Task: estimate the ωB97X-D3(BJ) result for gaseous MoMeCl5⁺ (doublet, rearranged, cation of: pentachloro(methyl)molybdenum).
Answer: distance between Mo and C 3.600 Å and minimum interatomic separation between Mo and Cl 2.178 Å

Task: estimate the r2SCAN+rVV10 result for layered hexagonal (held flat) GaN with Sc on 58.3% of the cation sites (stress-free, one quasi-random Sc28Ga20N48 cell) (remark: not checked against measurements).
Answer: E − E$_{wz}$ 31.8 meV per formula unit

Q: What does r2SCAN+rVV10 give for the AlCl₃ molecule adsorbed on the bare (001) facet of W₂N in the tetragonal β-Mo₂N structure (molecular adsorption, coverage 0.68 nm⁻²) (remark: this method missed its lab check; counts from the monomer, though the vapour can be largely dimers; the surface is metastable, as it has a lower form; at best metastable, as a reacted form is lower in r2SCAN+rVV10)?
A: The adsorbate binding energy E$_{b}$ (more negative = stronger binding) is -3.77 eV.

Task: estimate the HSE06 on r2SCAN geometries result for an O atom (bonded to 3 In; to 3 In and 1 Ga without the defect; 3.09 Å from the defect) at an O vacancy holding one H (charge +1; as H on metal; the missing O was bonded to 2 In, 1 Ga and 1 Zn; nearest metals In at 2.0 Å, In at 2.2 Å, Ga at 2.3 Å, Zn at 2.9 Å and Ga at 3.3 Å) in non-crystalline In–Ga–Zn oxide with [In]:[Ga]:[Zn] = 3:1:2 (remark: such values missed their lab check; a learned potential made the glass).
Answer: C_Q (e²qQ/h) of ¹⁷O 4.36 MHz

Q: What does r2SCAN + Kubo-Greenwood on PBEsol geometries give for C atoms dispersed at random in the lattice interstices of RhAl (rhodium aluminide) (space group Pm$\bar{3}$m, No. 221) (11.8 defects per 100 lattice sites, static lattice, directionally averaged) (remark: not checked against measurements; a cell changed shape, which a film might not allow; not fully relaxed)?
A: The residual electrical resistivity is 140 uOhm cm and the ρ$_{res}$/c (c = defect concentration) is 12 μΩ cm per % of sites.

Q: What does DFT (r2SCAN) give for wz-AlN with a cation-site Gd concentration of 8.33% ((0001)-oriented film at -3% biaxial strain, single Al$_{44}$Gd$_{4}$N$_{48}$ special quasirandom structure) (remark: not checked against measurements)?
A: The static dielectric constant in the c-plane, strain-clamped is 8.25 and the κ$_{33}$ (static, fixed strain) is 9.76.

Task: estimate the RPBE-D3//r2SCAN+rVV10 result for OH adsorbed on 4H-SiC(0001), with one OH on each top Si atom (coverage 1.02 per nm², reacted: OH2 (with H from the surface, unbound)) (remark: not checked against measurements; an idealized termination; other products may be lower).
Answer: reactive adsorption energy E$_{ads}$ vs. gas-phase adsorbate (more negative = stronger binding) -0.73 eV

Task: estimate the vdW-DF2 result for SiH4 adsorbed on bare Ni(111) (coverage 1.20 per nm², reacted: split into SiH3 (on Ni) and H (on Ni), 1 Si-H bond opened).
Answer: closest bonding distance of adsorbate Si to surface Ni 2.24 Å